First-principles data

Calculations on tetragonal Mo₅Pt₄(1 1 0) surface (I4/mmm) (5.9 Å thin film) with LDA yield a density of states within about 0.2 eV of the Fermi level of 0.936 states/eV per atom.
Calculations on the neutral Al(Nb) defect (site 3 of 3) in trigonal Nb₃CrAl₂C₂ (P3m1) (32-site supercell) with PBEsol+DMFT yield a largest lasting moment of a d shell in the paramagnet of 0.378 μB and a largest instantaneous moment of a d shell of 2.000 μB.
With BEEF-vdW, we obtain for cubic BaSrZnSeO₆ (F4̄3m) a shear modulus (Hill average) of 56.32 GPa, a Young's modulus (Hill average) of 145.0 GPa, a highest zone-centre vibration of the computed cell of 610.6 cm⁻¹, a Poisson's ratio (Hill average) of 0.287, a longitudinal speed of sound in a polycrystal of 5.589 km/s and a transverse speed of sound in a polycrystal of 3.054 km/s.
Calculations on the neutral Ga(Co) defect in tetragonal CrCo₂GaC (P4/mmm) (30-site supercell) with HSE06 (remark: doubtful: the cells may be in different spin or electronic states, so their differences needn't come from the stated change) yield a density of states within about 0.4 eV of the Fermi level of 0.270 states/eV per atom, a spin polarisation near the Fermi level of -21.12 % and a net spin moment of the cell of 25.98 μB.
With PET-OMat-S (machine-learned potential), we obtain for Fe7Co (Fmmm) a shear modulus (Hill average) of 75.75 GPa, a Young's modulus (Hill average) of 159.8 GPa, a Poisson's ratio (Hill average) of 0.055, a longitudinal speed of sound in a polycrystal of 4.290 km/s, a transverse speed of sound in a polycrystal of 2.945 km/s and an elastic Debye temperature of 433.4 K.
Calculations on the Hf(Sc) defect in rock-salt ScN (Fm3̄m) (with 12.5% hafnium) with LDA+SOC yield a density of states within about 0.4 eV of the Fermi level of 0.105 states/eV per atom.
Calculations on hexagonal AuCu₅(101̄0) surface (P6̄2m) (15.6 Å thin film) with WC yield a work function of 4.50 eV.
Calculations on a thin film exposing the (001) face of WPd₄ (thickness of about 8 Å, with substitution of the outermost Pd by Ni) with r2SCAN yield a work function of 4.67 eV.
With vdW-DF-C09, we obtain for a 2D sheet of orthorhombic TaNiTe₂ (Pmna) (2-layer slab) a work function of 4.24 eV.
Calculations on Mg substituting for Ga in Mo2GaC MAX phase (P63/mmc) (1 in 8) with HSE06 yield a substitution energy of 0.39 eV.
Calculations on a neutral La vacancy (next to 1 As, 2 Bi and 3 Se) in La4BiAsSe2 (P2/m) (32-atom cell, from the pure elements) with HSE06 (remark: doubtful: it includes the strain energy of another functional's geometry) yield a defect formation energy of 2.87 eV.
Calculations on the neutral V(Sr) defect (site 1 of 2) in trigonal Sr₃TiAl₂O₉ (P3̄m1) (45-site supercell) with optB88-vdW yield a density of states within about 0.4 eV of the Fermi level of 0.680 states/eV per atom.